Computed values

We ran r2SCAN meta-GGA on zinc incorporated on the indium sublattice (10-fold site) in In9Ir2Ba (space group P6/mmm, no. 191) (1 in 18) and found that its substitution energy is 0.32 eV.
We ran DFT-LDA on a neutral rubidium-site vacancy (8-fold site) in Rb2AsP2 (space group Fmmm, no. 69) (50-atom cell) and found that its calculated max. energy gap near EF is 0.531 eV and its calculated energy gap between occupied and unoccupied states is 0.000 eV.
We ran HSE06 hybrid DFT on Co2CuAs2O8 (space group P-1, no. 2) and found that its highest spin moment of any atom is 2.678 μB.
When a TiSi3C4(010) slab (space group Cm, no. 8) (4.7 Å film) is calculated with GGA-PBEsol, the electron affinity (EA) is 4.55 eV.
When a Nb2HfC3(10-10) slab (space group P-3m1, no. 164) (8.3 Å film) is calculated with DFT-LDA (remark: doubtful: it includes the strain energy of another functional's geometry), the surface energy per unit area is 4.08 J m-2.
When antimony incorporated on the tellurium sublattice (site 5 of 6) in Zn2CdMg3Te6 (space group P1, no. 1) (1 in 24) is calculated with GGA-PBEsol (remark: doubtful), the substitution energy is 2.02 eV.
When a neutral iridium-site vacancy in IrFe3 (space group Fm-3m, no. 225) (32-atom cell) is calculated with r2SCAN meta-GGA, the average nearest-neighbor outward relaxation at the defect site is -0.114 Å and the largest host-atom relaxation distance is 0.114 Å.
When indium incorporated on the palladium sublattice (next to 8 Pd and 4 Sc) in Pd6ScLa (space group P4/mmm, no. 123) (1 in 24) is calculated with r2SCAN meta-GGA, the electronic DOS in a window of about ±0.4 eV centered on the Fermi energy is 0.208 states/eV per atom.